DFT results

glassy HfOF2, ligand transfer F* + Si(CH3)4 → CH3* + SiF(CH3)3, which hands CH3 to a top Hf atom (originally bonded to 6 F), 1.39 nm² surface cell / transition-state theory on HSE06-D3(BJ)//r2SCAN+rVV10 (remark: r2SCAN+rVV10 missed its lab check on barriers; a higher saddle may lie on the way; one site of one small amorphous model; the barrier may be largely the molecule's release from another site) / base-10 logarithm of the forward rate constant in s⁻¹ at 150 °C, with the adsorbed state as the initial state -13.3 / base-10 logarithm of the forward rate constant in s⁻¹ at 250 °C, with the adsorbed state as the initial state -8.5 / base-10 logarithm of the forward rate constant in s⁻¹ at 350 °C, with the adsorbed state as the initial state -5.2
otherwise uncovered (10-10) surface of InN, reaction CH3* + H* → CH2* + H2(g) (elimination from an adsorbed fragment; the group's H leaves with the other site's H, and its C atom bonds to that site) at two bonded surface atoms (In-CH3 and N-H), 1.61 nm² surface cell / transition-state theory on HSE06-D3(BJ)//r2SCAN+rVV10 (remark: not checked against measurements; other bonds change too) / log10 of the rate constant in s⁻¹ at 400 °C -14.8 / log10 of the rate constant in s⁻¹ at 550 °C -9.5 / log10 of the rate constant in s⁻¹ at 700 °C -5.9